DFT results

Crystal, Symmetry, System, Functional, Result
Nb₄C₂SeSTe₂, #8, "biaxial ε∥ = +0.5%, (100) plane", r2SCAN+D3(BJ), lowest optical phonon at the zone centre (negative if imaginary) 94.85 cm⁻¹
BaCaCdAs₂, #36, -, DFT (r2SCAN), lowest optical phonon at the zone centre (negative if imaginary) 59.58 cm⁻¹; mean lattice thermal conductivity at 300 K 1.927 W/(m K); mean lattice thermal conductivity at 300 K with a single isotope of each element 1.937 W/(m K)
Mg₂HgZnTe₄, #25, "+1.6% (100) biaxial strain, out-of-plane dimension fixed", DFT (r2SCAN), lowest optical phonon at the zone centre (negative if imaginary) 28.13 cm⁻¹
rhombohedral graphite (C), #166, +2% [11-20] uniaxial strain, DFT (LDA), lowest optical phonon at the zone centre (negative if imaginary) 882.0 cm⁻¹